Simulation summary

crystal  space group  system  theory  remark  result
sphalerite-type AlN with Li and Si occupying 8.33% and 16.7% of the cation sublattice, respectively  -  stress-free, one quasi-random Al36Si8Li4N48 cell  DFT (PBEsol)  not checked against measurements  lattice constant a 4.351 Å
Hf  P6₃/mmc, #194  in shear on (0001) along [2-1-10], other stresses relaxed  DFT (PBEsol)  the same calculation in r2SCAN missed its lab check  ideal shear strength (first peak of the true stress) 5.60 GPa